Simulation summary

crystal	system	functional	remark	log₁₀(k_TST/s⁻¹) per bond (80 °C, [etchant] = 1 M)
reaction of the F⁻ anion with the silicon nitride model compound Si(NH2)(OH)2-NH2 to break the Si–N bond under aqueous conditions	explicit solvation by 3 further H2O, 1 mol dm⁻³ etchant, by an associative mechanism	PBE0-D3(BJ)/SMD//B3LYP-D4	this method missed its lab check; the change with temperature is unreliable; ωB97M-V's Si-N barriers are far below those from measured etch rates	2.4
aqueous-phase reaction of HF2⁻ with GeHF2-GeH3 (Ge cluster model) that breaks the Ge-Ge bond	explicit solvation by 3 further H2O, 1 mol dm⁻³ etchant, by an associative mechanism	r2SCAN-D4/SMD//B3LYP-D4	this method missed its lab check; the change with temperature is unreliable; B3LYP-D4 and ωB97M-V disagree, so the saddle may be misplaced; ωB97M-V's barriers for Ge and SiGe are far above those from measured etch rates	-5.7